First-principles data

La₆N₅ in C2/m by DFT-r2SCAN => electrons per atom (filled shells, La 5d) 1.6, band centre from the Fermi level (filled shells, La 5d) -2.42 eV, electrons per atom (filled shells, La 4f) 0.2, band centre from the Fermi level (filled shells, La 4f) -2.35 eV, electrons per atom (filled shells, N 2p) 3.9, band centre from the Fermi level (filled shells, N 2p) -2.68 eV
MnInO3 in P21/m by r2SCAN+U => electrons per atom (filled shells, O 2p) 5.0, band centre from the valence band top (filled shells, O 2p) -2.80 eV